Computed values

Crystal; System; Functional; Remark; Absolute IR intensity A per cell (E-field perpendicular to the surface) [km/mol]
α-quartz SiO₂(10-10) covered with vicinal silanols at a density of 7.6 nm⁻²; band of the O-H stretch of weakly hydrogen-bonded OH bonded to Si (3 modes per cell) at the reacting site before the step O-H* + HfCl4 → O-HfCl3* + HCl, 1.3 nm² cell; r2SCAN+rVV10; not checked against measurements; 27